{"formula": "Fe3Co2Ni intermetallic", "sg": "#164", "xc": "AM05", "net spin moment [μB/atom]": 2.11}
{"formula": "Nb2Fe3Al intermetallic", "sg": "#123", "xc": "MGGAC", "computed bandgap [eV]": 0.00}
{"formula": "HfNi4Li intermetallic", "sg": "#216", "xc": "HSE06", "computed bandgap [eV]": 0.00}
{"formula": "NbMoRuCo intermetallic", "sg": "#216", "case": "uniaxial [111] strain of +1.2%", "xc": "GGA-PBEsol", "remark": "doubtful", "net spin moment [μB/atom]": 0.12}
{"formula": "Ta6WSi", "sg": "Pm-3", "xc": "HSEsol", "mean density of states in a window of roughly ±0.2 eV centred on EF [states/eV per atom]": 0.547}
{"formula": "Cu4Fe3Ni intermetallic", "sg": "#115", "xc": "GGA-PBEsol", "remark": "doubtful", "mean density of states in a window of roughly ±0.2 eV centred on EF [states/eV per atom]": 0.691, "spin polarisation in the vicinity of the Fermi level [%]": -46.39, "largest atomic spin magnetic moment [μ_B]": 2.662}
{"formula": "scandium titanium nitride Sc2Ti6N", "sg": "#225", "xc": "r²SCAN", "computed bandgap [eV]": 0.00}
{"formula": "Ta3VCo2", "sg": "Fmm2", "xc": "HSE06", "mean density of states in a window of roughly ±0.2 eV centred on EF [states/eV per atom]": 0.571}